First-principles data

With PBEsol on HSE06 geometries, we obtain for the point defect C_i in 4H-SiC (space group No. 186) (4H polytype, charge -1, spin 1/2, about Cs symmetry, nucleus: Si with 4 C at 1.78 to 1.90 Å, 1.78 Å from the atom with the most spin, the higher in isotropic coupling's size of 2 such) a net spin on the atom (in its Voronoi cell) of 0.020 electrons.